Simulation summary

We ran vdW-DF3-opt1 on FeGa2Si in P63/mmc (-3.6% biaxial strain in the (0001) plane) and found that its average volume per atom is 13.0 Å³/atom.

When CuGdO2 in P63/mmc (-3% equibiaxial strain in (0001)) is calculated with rigid-ion Morse (force field) (remark: doubtful: it relaxed to a cell whose proportions differ from the given one's by over 8%; without LO-TO splitting), the highest-frequency Γ mode without LO–TO splitting is 790 cm-1.

When La3As2Te in Immm is calculated with DFT (LDA), the near-Fermi-level density of states (DOS, window half-width ≈ 0.2 eV) is 0.351 states/eV per atom.

We ran DFT (r2SCAN) on Pd3Sn in Pmmn (on the lattice of Cu3Sn) and found that its lowest optical phonon frequency at Γ (imaginary shown as negative) is 94.99 cm-1.

We ran DFT-PBEsol on InB4PSbAs3 in P1 and found that its directionally averaged hole effective mass (harmonic mean) is 0.242 m0, its G_H is 84.33 GPa, its E_VRH is 201.8 GPa, its ω_max(Γ) of the simulation cell is 661.8 cm-1, its energy relative to the composition-weighted average of InB4PSb4 and InB4PAs4 in their I-4 forms is 17.95 meV atom⁻¹ and its isotropic Poisson ratio (VRH) is 0.196.

When LaY3Pd4O10 in Pm (+1.2% biaxial strain in the (001) plane) is calculated with PBE0, the calculated lowest direct bandgap is 3.677 eV.

When ruthenium diselenide in Pnnm is calculated with hybrid DFT (HSE06), the average nearest-neighbor distance is 2.449 Å, the a is 4.832 Å, the unit cell dimension b is 5.941 Å, the lattice parameter c is 3.758 Å and the mean distance between the selenium site and the 4 closest atoms is 2.462 Å.

When GaNi2Mn in Fm-3m is calculated with HSE12s (remark: doubtful), the lowest optical phonon frequency at Γ (imaginary shown as negative) is 190.8 cm-1.

We ran DFT (LDA) on niobium monoxide in Pm-3m (biaxially strained by +3% in the (110) plane, cell otherwise fixed) and found that its near-Fermi-level density of states (DOS, window half-width ≈ 0.2 eV) is 0.415 states/eV per atom, its total energy per atom referenced to zero strain is 39.80 meV atom⁻¹ and its ⟨σ_∥⟩ (tension positive) is 16.91 GPa.

We ran hybrid DFT (HSE06) on Ag2LaGeSi in I4mm (+1.2% equibiaxial strain in (001)) (remark: without LO-TO splitting) and found that its highest-frequency Γ mode without LO–TO splitting is 356 cm-1.

When Ru2LuB2 in I4/mmm is calculated with hybrid DFT (HSE06), the average volume per atom is 14.3 Å³/atom.

We ran SCAN on MgY3N in Pm-3m (+3% biaxial strain in the (001) plane, other dimensions held) (remark: doubtful: the average over energy may be far from the value at the Fermi level itself, and can even change the other way) and found that its near-Fermi-level density of states (DOS, window half-width ≈ 0.2 eV) is 0.910 states/eV per atom.

When CrLu2O6 in I-42m (sheared by +4.5% between the [110] and [001] axes) is calculated with PET-MAD-S 1.6 (machine-learned potential), the total energy per atom referenced to zero strain is 1.139 meV atom⁻¹ and the τ is 0.585 GPa.

When Ti3WZr2 in R-3m is calculated with DFT-PBEsol, the near-Fermi-level density of states (DOS, window half-width ≈ 0.2 eV) is 1.697 states/eV per atom, the G_H is 31.38 GPa, the E_VRH is 87.06 GPa, the second-order elastic constant C11 is 162.4 GPa, the second-order elastic constant C12 is 99.42 GPa and the second-order elastic constant C13 is 108.2 GPa.

When Ta2TiNb3 in R-3m is calculated with PBEsol+DMFT, the largest local d moment surviving at long times in the paramagnet is 0.143 μB, the maximum equal-time d-shell moment is 1.732 μB and the mass enhancement m*/m is 1.069.

When GaIn2N3 in P-3m1 (+1.5% uniaxial strain parallel to [0001]) is calculated with DFT-PBEsol (remark: without LO-TO splitting), the highest-frequency Γ mode without LO–TO splitting is 550 cm-1.

When rocksalt indium monoselenide (+1.5% equibiaxial strain in (001)) is calculated with vdW-DF3-opt2, the lowest optical phonon frequency at Γ (imaginary shown as negative) is 73.38 cm-1.

When Ti2FeLiO6 in R3 is calculated with MACE-MPA-0 (machine-learned potential) (remark: not the ground state), the lowest optical phonon frequency at Γ (imaginary shown as negative) is 178.6 cm-1.

We ran SevenNet-0 (machine-learned potential) on Sn2GeSi in Pmm2 (remark: doubtful: it relaxed to a cell whose proportions differ from the given one's by over 8%) and found that its Debye characteristic temperature from elastic data is 179.7 K.

We ran DFT-PBEsol on ZnNa2SiSe2S2 in C2 (remark: without LO-TO splitting) and found that its highest-frequency Γ mode without LO–TO splitting is 511 cm-1.

We ran DFT-PBEsol on InB4NAs4 in R3m (+2.4% equibiaxial strain in (10-10)) (remark: without LO-TO splitting) and found that its highest-frequency Γ mode without LO–TO splitting is 883 cm-1.

When MgBa2Se3 in Immm is calculated with DFT (r2SCAN), the ΔH_f is -1.93 eV/atom.

We ran DFT-PBEsol on CuRhMo2 in Pmmm (lattice fixed to that of Mo2RhPt) and found that its λ is 0.688 and its electron mean free path at 300 K is 5.304 nm.

We ran rVV10 on CrSnInF6 in P3 and found that its CBM effective mass is 1.16 m0.